Simulation summary

We ran DFT-LDA on Ni4Ti3Al (Im-3m) (remark: doubtful: it includes the strain energy of another functional's geometry) and found that its enthalpy of formation is -0.44 eV atom⁻¹.
When TiRu₂Al (P4/mmm) is calculated with GGA-PBE (remark: doubtful: it includes the strain energy of another functional's geometry), the enthalpy of formation is -0.73 eV atom⁻¹.
When TaSiC₂ (P3m1) is calculated with GGA-PBE (remark: doubtful: it includes the strain energy of another functional's geometry), the enthalpy of formation is 0.01 eV atom⁻¹.
When Ag₄In₇Sn (P-43m) is calculated with MACE-MPA-0 (machine-learned potential), the enthalpy of formation is -0.03 eV atom⁻¹.
When Na2LiFeF6 (P21/c) is calculated with PBE+U, the enthalpy of formation is -2.95 eV atom⁻¹.
We ran r²SCAN+rVV10 on ZrSnS₄ (P2/m) (remark: doubtful: it includes the strain energy of another functional's geometry) and found that its enthalpy of formation is -1.16 eV atom⁻¹.
We ran rSCAN on MgZn₃SSe₂Te (Pm) (remark: doubtful: it includes the strain energy of another functional's geometry) and found that its enthalpy of formation is -0.88 eV atom⁻¹.
When Ga₂AlP₃ (P3m1) is calculated with r²SCAN+rVV10 (remark: doubtful: it includes the strain energy of another functional's geometry), the enthalpy of formation is -0.58 eV atom⁻¹.
We ran GGA-PBE on CaPbTi₂O₆ (P4mm) and found that its enthalpy of formation is -2.70 eV atom⁻¹.
We ran r²SCAN on TiSn2SiO8 (Cmm2) (remark: doubtful: it includes the strain energy of another functional's geometry) and found that its enthalpy of formation is -2.47 eV atom⁻¹.
When ZrSiC2 (P3m1) is calculated with DFT-LDA, the enthalpy of formation is -0.04 eV atom⁻¹.
When ordered CsCl₀.₅Br₀.₅ (P4/mmm) is calculated with revPBE (remark: doubtful: it includes the strain energy of another functional's geometry), the enthalpy of formation is -1.80 eV atom⁻¹.
When Ta2Nb2CN3 (Cm) is calculated with LAK (remark: doubtful: it includes the strain energy of another functional's geometry), the enthalpy of formation is -0.66 eV atom⁻¹.
We ran GGA-PBE on SnHgSTe (R3m) (remark: doubtful: it includes the strain energy of another functional's geometry) and found that its enthalpy of formation is -0.11 eV atom⁻¹.
When spinel Y₂MgSe₄ is calculated with PET-OMAD-S (machine-learned potential), the enthalpy of formation is -1.70 eV atom⁻¹.
We ran PW91 on WSe3 (Pm-3m) (remark: doubtful: it includes the strain energy of another functional's geometry) and found that its enthalpy of formation is 0.20 eV atom⁻¹.
We ran r²SCAN+rVV10 on PbSiAs₂ (R3m) and found that its enthalpy of formation is 0.05 eV atom⁻¹.
When Sn4ZrSe10 (P-3m1) is calculated with GGA-PBE (remark: doubtful: it includes the strain energy of another functional's geometry), the enthalpy of formation is -0.50 eV atom⁻¹.
We ran GGA-PBEsol on CuPt-ordered GaAlAs2 (R3m) and found that its enthalpy of formation is -0.18 eV atom⁻¹.
When a freestanding sheet of tungsten diselenide is calculated with r²SCAN (remark: doubtful: it includes the strain energy of another functional's geometry), the enthalpy of formation is -0.50 eV atom⁻¹.
We ran PET-OMAD-S (machine-learned potential) on BaTaTe3 (P63/mmc) and found that its enthalpy of formation is -0.82 eV atom⁻¹.
When MoNb₂N₃ (P-3m1) is calculated with GGA-PBEsol, the enthalpy of formation is -0.89 eV atom⁻¹.
We ran PET-OMat-S (machine-learned potential) on CoAg (P4/mmm) and found that its enthalpy of formation is 0.46 eV atom⁻¹.
When Pb3Cd3STe5 (Pmmm) is calculated with SevenNet-0 (machine-learned potential), the enthalpy of formation is -0.34 eV atom⁻¹.
When Sr₂TaSnO₆ (P4/mmm) is calculated with DFT-LDA, the enthalpy of formation is -2.89 eV atom⁻¹.
When V2WMoS8 (P-6m2) is calculated with rev-vdW-DF2, the enthalpy of formation is -1.02 eV atom⁻¹.
When Cu₂ZnTiS₄ (I-42m) is calculated with MACE-MPA-0 (machine-learned potential), the enthalpy of formation is -0.75 eV atom⁻¹.
When WPt (P4/nmm) is calculated with GGA-PBEsol (remark: doubtful: it includes the strain energy of another functional's geometry), the enthalpy of formation is -0.20 eV atom⁻¹.
When GeSb2Te4 (phase not stated) is measured, the formation enthalpy is -92 kJ/mol. When GST124 (I-4m2) is calculated with PW91, the enthalpy of formation is 0.01 eV atom⁻¹.
When BaAu₂ZrSe₄ (Imm2) is calculated with GGA-PBE, the enthalpy of formation is -0.79 eV atom⁻¹.
When CaLaCr₃O₇ (P2₁) is calculated with PBE+U, the enthalpy of formation is -2.70 eV atom⁻¹.
When Cd3Zn3S5Se (Cm) is calculated with DFT-LDA, the enthalpy of formation is -0.74 eV atom⁻¹.